First-principles data

r²SCAN predicts that a Zn atom (bonded to 4 O; 2.48 Å from the defect) at interstitial H (charge -1; as a hydroxyl; nearest metals Zn at 2.5 Å, In at 2.9 Å, Ga at 3.3 Å, Ga at 3.4 Å and Zn at 3.6 Å) in InGaZnO4 (amorphous, low density, 4.75 g/cm³) (remark: such values missed their lab check; a learned potential made the glass; it may ionize in a larger cell; metals trap two of the electrons, and in HSE06 such forms are almost never as stable as charge +1; the sign means little, as η is near 1) has a quadrupole coupling C_Q of ⁶⁷Zn of 19.5 MHz and a field-gradient asymmetry η of 0.94.